{"formula": "cubic PtP2(100)/orthorhombic FeP2(101) junction", "xc": "r²SCAN+rVV10", "interface separation energy [J/m²]": 3.45, "shortest nearest-neighbour distance across the interface [Å]": 2.18, "potential step due to the interface dipole [eV]": 0.530}
{"formula": "cubic SrCl2(110)/orthorhombic ScAlN2(110) [wurtzite (10-10)] junction", "xc": "r²SCAN+rVV10", "interface separation energy [J/m²]": 1.50, "shortest nearest-neighbour distance across the interface [Å]": 2.43, "potential step due to the interface dipole [eV]": 0.0315}
{"formula": "cubic BaF2(110)/half-Heusler YNiSb(110) junction", "xc": "r²SCAN+rVV10", "interface separation energy [J/m²]": 1.06, "shortest nearest-neighbour distance across the interface [Å]": 2.18, "potential step due to the interface dipole [eV]": -1.21}
{"formula": "cubic CoSi2(111)/cubic CaO(100) junction", "xc": "r²SCAN+rVV10", "remark": "this method failed a lab check: work of separation", "interface separation energy [J/m²]": 1.15}
{"formula": "rhombohedral LaCuO3(10-14)/cubic ScS(100) junction", "xc": "r²SCAN+rVV10", "interface separation energy [J/m²]": 4.86, "shortest nearest-neighbour distance across the interface [Å]": 1.85, "contact potential [eV]": 3.33}
{"formula": "monoclinic ScNbO4(010)/monoclinic InTaO4(010) junction", "xc": "r²SCAN+rVV10", "interface separation energy [J/m²]": 2.32, "shortest nearest-neighbour distance across the interface [Å]": 2.19, "potential step due to the interface dipole [eV]": 0.117}
{"formula": "F-43m ZnSe(110) on Pmc21 AlGaN2(100) [wurtzite (11-20)]", "xc": "r²SCAN+rVV10", "interface separation energy [J/m²]": 0.780, "shortest nearest-neighbour distance across the interface [Å]": 2.02, "potential step due to the interface dipole [eV]": 0.131}
{"formula": "P63mc CdBr2(0001) [4H polytype] on P-3m1 PtS2(0001), fit 2", "xc": "r²SCAN+rVV10", "interface separation energy [J/m²]": 0.214, "shortest nearest-neighbour distance across the interface [Å]": 3.45, "potential step due to the interface dipole [eV]": -0.147}
{"formula": "fcc Au(100)/monoclinic ZrO2(11-1) junction, lattice match 2", "xc": "r²SCAN+rVV10", "remark": "this method failed a lab check: work of separation", "interface separation energy [J/m²]": 0.828}
{"formula": "hexagonal Ru(0001)/trigonal ZrTe2(0001) junction", "xc": "r²SCAN+rVV10", "interface separation energy [J/m²]": 1.54, "shortest nearest-neighbour distance across the interface [Å]": 2.60, "contact potential [eV]": 0.192}
{"formula": "rhombohedral Y2C(10-14)/cubic CoSi2(110) junction, lattice match 3", "xc": "r²SCAN+rVV10", "interface separation energy [J/m²]": 2.61, "shortest nearest-neighbour distance across the interface [Å]": 1.91, "contact potential [eV]": -2.20}
{"formula": "cubic LiBr(100)/rock-salt LiI(100) junction", "xc": "r²SCAN+rVV10", "interface separation energy [J/m²]": 0.185, "shortest nearest-neighbour distance across the interface [Å]": 2.80, "potential step due to the interface dipole [eV]": -0.322}
{"formula": "rhombohedral GeTe(11-20)/orthorhombic YF3(010) junction", "xc": "r²SCAN+rVV10", "interface separation energy [J/m²]": 0.222, "shortest nearest-neighbour distance across the interface [Å]": 2.89, "potential step due to the interface dipole [eV]": 0.0971}
{"formula": "rhombohedral RbLaSe2(11-20)/monoclinic As2Te3(001) junction", "xc": "r²SCAN+rVV10", "interface separation energy [J/m²]": 0.449, "shortest nearest-neighbour distance across the interface [Å]": 2.57, "potential step due to the interface dipole [eV]": -1.00}
{"formula": "orthorhombic Y3Ge4(001)/cubic AlP(110) junction", "xc": "r²SCAN+rVV10", "remark": "this method failed a lab check: work of separation", "interface separation energy [J/m²]": 1.77}
{"formula": "cubic ScSb(100)/cubic SrS(100) junction", "xc": "r²SCAN+rVV10", "remark": "this method failed a lab check: work of separation", "interface separation energy [J/m²]": 1.08}
{"formula": "Fm-3m NaCl(110) on F-43m GaN(110)", "xc": "r²SCAN+rVV10", "interface separation energy [J/m²]": 0.731, "shortest nearest-neighbour distance across the interface [Å]": 2.32, "potential step due to the interface dipole [eV]": -1.55}
{"formula": "rock-salt LiF(100)/double perovskite Ca3WO6(001) junction", "xc": "r²SCAN+rVV10", "interface separation energy [J/m²]": 0.771, "shortest nearest-neighbour distance across the interface [Å]": 1.96, "potential step due to the interface dipole [eV]": -0.445}
{"formula": "α2-Ti3Al(0001)/cubic GaAs(110) junction", "xc": "r²SCAN+rVV10", "remark": "this method failed a lab check: work of separation", "interface separation energy [J/m²]": 2.44}
{"formula": "Pm-3m TiRu(100) on Pm-3m BaSnO3(100), fit 2", "xc": "r²SCAN+rVV10", "remark": "this method failed a lab check: work of separation", "interface separation energy [J/m²]": 3.70}
{"formula": "bcc Ta(111)/cubic Ge(111) junction, lattice match 2", "xc": "r²SCAN+rVV10", "remark": "this method failed a lab check: work of separation", "interface separation energy [J/m²]": 3.92}
{"formula": "cubic Sr3SnO(100)/orthorhombic Nb3B4(001) junction", "xc": "r²SCAN+rVV10", "interface separation energy [J/m²]": 1.98, "shortest nearest-neighbour distance across the interface [Å]": 2.82, "contact potential [eV]": -0.645}
{"formula": "cubic RuSi(110)/cubic OsSi(110) junction, lattice match 2", "xc": "r²SCAN+rVV10", "interface separation energy [J/m²]": 5.50, "shortest nearest-neighbour distance across the interface [Å]": 2.37, "potential step due to the interface dipole [eV]": -0.231}
{"formula": "hcp Os(10-11)/4H SiC(11-20) junction", "xc": "r²SCAN+rVV10", "remark": "this method failed a lab check: work of separation", "interface separation energy [J/m²]": 4.33}
{"formula": "cubic ZnSe(110)/tetragonal ZnGeAs2(110) junction", "xc": "r²SCAN+rVV10", "interface separation energy [J/m²]": 1.27, "shortest nearest-neighbour distance across the interface [Å]": 2.39, "potential step due to the interface dipole [eV]": -0.0167}
{"formula": "cubic CdF2(110)/monoclinic LaTaO4(001) junction, lattice match 2", "xc": "r²SCAN+rVV10", "interface separation energy [J/m²]": 1.67, "shortest nearest-neighbour distance across the interface [Å]": 2.07, "potential step due to the interface dipole [eV]": 0.210}
{"formula": "cubic BaS(100)/tetragonal Rb2CaH4(001) junction", "xc": "r²SCAN+rVV10", "interface separation energy [J/m²]": 0.584, "shortest nearest-neighbour distance across the interface [Å]": 2.93, "potential step due to the interface dipole [eV]": 0.746}
{"formula": "Pm-3m HoRh(110) on P42/mnm ZnF2(110)", "xc": "r²SCAN+rVV10", "remark": "this method failed a lab check: work of separation", "interface separation energy [J/m²]": 1.74}
{"formula": "cubic SrCl2(110)/β-KBiS2(10-14) junction", "xc": "r²SCAN+rVV10", "interface separation energy [J/m²]": 0.386, "shortest nearest-neighbour distance across the interface [Å]": 3.14, "potential step due to the interface dipole [eV]": 0.272}
{"formula": "fluorite CaF2(110)/tetragonal Ga2AsP(001) [zincblende (100)] junction, lattice match 4", "xc": "r²SCAN+rVV10", "interface separation energy [J/m²]": 0.650, "shortest nearest-neighbour distance across the interface [Å]": 1.97, "potential step due to the interface dipole [eV]": -2.13}
{"formula": "CsCl-type TmTl(110)/orthorhombic CaTiO3(100) junction", "xc": "r²SCAN+rVV10", "remark": "this method failed a lab check: work of separation", "interface separation energy [J/m²]": 2.29}
{"formula": "tetragonal ZnSnP2(110)/cubic GaAs(110) junction", "xc": "r²SCAN+rVV10", "interface separation energy [J/m²]": 1.81, "shortest nearest-neighbour distance across the interface [Å]": 2.34, "potential step due to the interface dipole [eV]": 0.0725}